rev-vdW-DF2 run on reaction Al(N(CH3)2)(iPr-amd)* → Al(iPr-amd)* + N(CH3)2* on Al/Cu-terminated θ-CuAl2(101), iPr-amd: N,N'-diisopropylacetamidinate finished: Al-N distance in the transition state (breaking bond) = 3.19 Å, magnitude of the transition state's imaginary frequency (rigid slab) = 155 cm-1, net Bader charge on the adsorbate in the transition state = 0.15 e, zero-point correction to the forward barrier = -0.05 eV
rev-vdW-DF2 run on reaction Al(Me-amd)I2* → AlI2* + Me-amd* on Al/Cu-terminated η2-CuAl(001) (axes b < c < a), Me-amd: N,N'-dimethylacetamidinate finished: Al-N distance in the transition state (breaking bond) = 2.52 Å, magnitude of the transition state's imaginary frequency (rigid slab) = 73 cm-1, net Bader charge on the adsorbate in the transition state = -0.80 e, zero-point correction to the forward barrier = 0.01 eV
rev-vdW-DF2 run on reaction AlH3(N(CH3)3)* → AlH3* + N(CH3)3* on Al-terminated RuAl(100) precovered with 14.9 Al per nm², in-plane cell area 1.07 nm² (remark: the layer is metastable) finished: Al-N distance in the transition state (breaking bond) = 3.77 Å, magnitude of the transition state's imaginary frequency (rigid slab) = 33 cm-1, net Bader charge on the adsorbate in the transition state = -0.31 e, zero-point correction to the forward barrier = -0.07 eV